DFT results

With r2SCAN+rVV10, we obtain for La2AgSb in P4/mmm an absolute local spin moment on La including SOC of 0.21 Bohr magnetons and a total spin mag. moment incl. SO coupling of 0.83 μB per formula unit. With r2SCAN, we obtain for monoclinic SrYb₄Si₅O₁₇ in P2₁/m, monoclinic an absolute local spin moment on Yb including SOC of 0.87 Bohr magnetons. Calculations on orthorhombic AgCuSbO₄ in Imma, orthorhombic with r2SCAN yield an absolute local spin moment on Cu including SOC of 0.64 Bohr magnetons and a total spin mag. moment incl. SO coupling of 1.00 μB per formula unit. With r2SCAN, we obtain for monoclinic Ac₂NpPuN₆ in P2₁/c, monoclinic an absolute local spin moment on Np including SOC of 0.97 Bohr magnetons, an absolute local spin moment on Pu including SOC of 1.85 Bohr magnetons and a total spin mag. moment incl. SO coupling of 0.91 μB per formula unit. Calculations on monoclinic Rb₃U₂TiS₆ in C2/m, monoclinic with r2SCAN+rVV10 yield an absolute local spin moment on U including SOC of 2.18 Bohr magnetons, an absolute local spin moment on Ti including SOC of 1.27 Bohr magnetons and a total spin mag. moment incl. SO coupling of 6.77 μB per formula unit. With r2SCAN, we obtain for orthorhombic Np₂ClF₅ in Immm, orthorhombic an absolute local spin moment on Np including SOC of 3.24 Bohr magnetons. Calculations on monoclinic FeTi₄Te₈ in C2/m, monoclinic with r2SCAN+rVV10 yield an absolute local spin moment on Fe including SOC of 3.07 Bohr magnetons and a total spin mag. moment incl. SO coupling of 0.54 μB per formula unit. With r2SCAN+U, we obtain for tetragonal Sr₅BiNi₂O₁₀ in I4/mmm, tetragonal an absolute local spin moment on Ni including SOC of 1.03 Bohr magnetons and a total spin mag. moment incl. SO coupling of 1.00 μB per formula unit.